Simulation summary

We ran DFT (PBEsol) on polar orthorhombic (Pca21) Hf0.5Zr0.5O2 with Al on 6.25% of the cation sites and compensating vacancies on 1.56% of the O sites (clamped to the polar phase's (001) plane at +2% biaxial strain, in its own lowest orientation, one quasi-random Hf15Zr15Al2O63 cell) (remark: not checked against measurements) and found that its total energy difference with respect to the Pca2_1 ferroelectric film is -12.0 meV per formula unit.
We ran r2SCAN meta-GGA on orthorhombic Pbcn HfO<sub>2</sub> (on a (011) polar-phase template at +3% epitaxial strain, each phase in its own minimum-energy orientation) (remark: not checked against measurements) and found that its total energy difference with respect to the Pca2_1 ferroelectric film is 2.4 meV per formula unit.